At the DD-r2SCANH with spin-orbit coupling level, PbCa3S4 in Cmmm shows a minimum direct energy gap less the fundamental gap with the dielectric-dependent hybrid DD-r²SCANH of 0.00 eV.